DFT results

isolated system of one neutral helium atom and one neutral cadmium atom, in the lowest electronic state located / scalar-relativistic r²SCAN / highest occupied orbital energy (0.7 Å apart) -3.79 eV / highest occupied orbital energy (0.8 Å apart) -3.73 eV / highest occupied orbital energy (0.9 Å apart) -3.74 eV / highest occupied orbital energy (1 Å apart) -3.86 eV / highest occupied orbital energy (1.1 Å apart) -4.03 eV / highest occupied orbital energy (1.2 Å apart) -4.21 eV